InGa$_{3}$PNAs$_{2}$ (space group Pmm2) by PET-OMAD-S (machine-learned potential) => formation energy -0.2 eV/atom
Pb$_{2}$GeF$_{8}$ (space group C2/m) by PET-MAD-S 1.6 (machine-learned potential) => formation energy -2.7 eV/atom
Pb$_{7}$S$_{2}$Se$_{2}$Te$_{3}$ (space group R$\bar{3}$m) by optB88-vdW (remark: doubtful: it includes the strain energy of another functional's geometry) => formation energy -0.6 eV/atom
Mn5Pd (space group Pmmm) by DFT (PBEsol) => formation energy 0.1 eV/atom
Sc2CuS (space group Cmcm) by PET-OMat-S (machine-learned potential) => formation energy -1.1 eV/atom
Fe$_{5}$Pt$_{2}$ (space group C2/m) by DFT (r2SCAN) (remark: doubtful: it includes the strain energy of another functional's geometry) => formation energy -0.1 eV/atom
Ga$_{2}$B$_{2}$NAs$_{3}$ (space group Amm2) by DFT (r2SCAN) => formation energy 0.1 eV/atom
NaIF$_{6}$ (space group R$\bar{3}$m) by DFT (r2SCAN) => formation energy -1.9 eV/atom
Cs$_{3}$TaS$_{4}$ (space group I$\bar{4}$2m) by MACE-MPA-0 (machine-learned potential) => formation energy -1.2 eV/atom
LiIr$_{2}$AgO$_{6}$ (space group R3) by BEEF-vdW (remark: doubtful: it includes the strain energy of another functional's geometry) => formation energy -0.7 eV/atom
LuLa5As6 (space group C2/m) by SevenNet-0 (machine-learned potential) => formation energy -1.5 eV/atom
W3NbAl2N2 (space group P3m1) by PET-MAD-S 1.6 (machine-learned potential) => formation energy -0.3 eV/atom
Zr3B2 (space group P4/mbm) by MACE-MPA-0 (machine-learned potential) => formation energy -0.5 eV/atom
KAgCl$_{3}$ (space group R$\bar{3}$c) by DFT (r2SCAN) => formation energy -1.3 eV/atom
C$_{2}$H$_{8}$ClNOPb (space group P$\bar{1}$) by rVV10 => formation energy -0.1 eV/atom
Ta$_{2}$Nb$_{2}$MoP$_{5}$ (space group P$\bar{6}$m2), P$\bar{6}$m2 configuration, 20% heteroatomic pairs by PET-OMAD-S (machine-learned potential) => formation energy -1.0 eV/atom
LaPd6Bi (space group P4/mmm) by DFT (PBEsol) => formation energy -0.5 eV/atom
TiFeGa (space group I4mm) by DFT (LDA) (remark: doubtful: it includes the strain energy of another functional's geometry) => formation energy -0.4 eV/atom
CdGa2SnAs4 (space group I-42m) by PBEsol+SOC (remark: doubtful: it includes the strain energy of another functional's geometry) => formation energy -0.2 eV/atom
Co$_{3}$Zn$_{2}$Sn (space group P$\bar{3}$m1) by RPA@r²SCAN (remark: doubtful: it includes the strain energy of another functional's geometry) => formation energy 0.0 eV/atom
CoPd$_{2}$IrGe$_{8}$ (space group C2) by PET-OMat-S (machine-learned potential) => formation energy -0.2 eV/atom
InBi (space group P2/m), P2/m configuration, 42% heteroatomic pairs by hybrid DFT (HSE06) (remark: doubtful: it includes the strain energy of another functional's geometry) => formation energy 0.0 eV/atom
Nb$_{4}$Ag (space group I4/m) by r²SCAN+SOC => formation energy 0.2 eV/atom
CdZnSe$_{2}$ (space group P3m1) by DFT (PBEsol) => formation energy -0.6 eV/atom